theta-Al2O3 (C2/m), F on O's site next to F on O's site, charge +1, spin 1/2, on the O site with 3 Al at a mean 1.83 Å and the O site with 3 Al at a mean 1.79 Å, about C1 symmetry, nucleus: Al with 3 O at 1.75 to 1.80 Å and 1 F at 1.98 Å, 2.71 Å from the atom with the most spin / PBEsol on HSE06 geometries (remark: this charge is never the stable one; the isotropic part lacks core polarization) / isotropic hyperfine parameter a for ²⁷Al 365 MHz / b(²⁷Al) = (A_∥ − A_iso)/2 19.9 MHz
AlN, complex formed by a Mg dopant on an Al site and interstitial H (Mg(Al)–H(i)), charge +1, spin 1/2, about Cs symmetry, nucleus: Al with 4 N at 1.87 to 1.91 Å, 1.91 Å from the atom with the most spin, mean of 2 alike / DD-PBE0 on HSE06 geometries (remark: the isotropic part lacks core polarization) / isotropic hyperfine parameter a for ²⁷Al -24.9 MHz / b(²⁷Al) = (A_∥ − A_iso)/2 0.90 MHz